Calculated properties

r2SCAN+rVV10 run on ordered Sb2Se1.5S1.5 (P2/m, No. 10), sheet, 2 layers finished: valence band maximum below the vacuum level = 5.68 eV
HSE06@PBE run on wurtzite Si0.5Ge0.5 (P6_3mc, No. 186), (11-20) face, 7.9 Å film, hydrogen-capped finished: calculated bandgap energy = 2.32 eV; vs experiment: Si0.5Ge0.5 (alloy, amorphous): optical gap 1.43 eV (film, hydrogenated a-Si,Ge:H, about 50 at.% Ge, magnetron sputtered, Tauc plot)
GGA-PBEsol run on Mo4SeS3Te4, W substitutional on Mo (W_Mo) (next to 2 S, 1 Se and 3 Te) in a sheet, 1 in 16 (remark: doubtful) finished: valence band maximum below the vacuum level = 5.81 eV
r²SCAN run on Pb3Sn2SeTe4 (I4mm), (100) surface, 4.5 Å film finished: valence band maximum below the vacuum level = 4.72 eV